Simulation summary

Crystal & Symmetry & System & Theory & Remark & Density of states within about 0.4 eV of the Fermi level [states/eV per atom] \\
\hline
CaYRh4Ge4 & No. 65 & - & r2SCAN+rVV10 & - & 0.407 \\
Ni3Ag6In2 & No. 12 & - & AM05 & - & 0.534 \\
Cd2YAg & No. 44 & - & LDA & - & 0.438 \\
YPt2Al3 & No. 164 & neutral Y on the Pt site, 54 atoms/cell & BEEF-vdW & - & 0.379 \\
ZnIn5Te8 & C2 & - & BEEF-vdW & - & 0.415 \\
Rh5Ge7 & No. 107 & neutral Ge on the Rh site (5-fold site), 36 atoms/cell & r2SCAN & - & 0.339 \\
Ca3As2P & No. 189 & - & PBEsol & - & 0.115 \\
In12SnBi3 & P4/mmm & - & mBEEF & doubtful & 0.449 \\